DFT results

At the hybrid DFT (HSE06) level, orthorhombic ScTe5 [Cmcm] shows a computed band gap of 0.00 eV.
At the r2SCAN+DMFT at 600 K, paramagnetic level, monoclinic Na2Ti4O9 [C2/m] shows a largest instantaneous local magnetic moment along one axis from DMFT of 1.18 μ_B and a largest persistent on-site moment along one axis in the paramagnetic DMFT solution of 0.04 μ_B.
According to DFT (r2SCAN), orthorhombic YScO3 [Pnma] has a mean atomic volume of 12.2 Å^3/atom.
According to AFQMC on cohesion (with the RPA's size correction), PbSb2O6-type SrSb2O6 [P-31m] has an AFQMC cohesive energy of 4.70 eV/atom and a correlation share of E_coh of 47.3 %.